First-principles data

| formula | case | functional | result |
|---|---|---|---|
| reaction H2* → 2 H* on Ru(0001) precovered with 1.3 dmpd per nm² | 1.59 nm² cell, dmpd: 2,4-dimethylpentadienyl | RPBE//rev-vdW-DF2 | activation energy (Ea) relative to the adsorbed reactant state 0.14 eV; ETS − E(separately adsorbed products) 0.67 eV; saddle-point energy with respect to the gaseous reactant -0.16 eV |
| the reaction CH3OH* → CH3* + OH* on Mo(111) | - | RPBE//rev-vdW-DF2 | activation energy (Ea) relative to the adsorbed reactant state 1.27 eV; saddle-point energy with respect to the gaseous reactant 0.88 eV |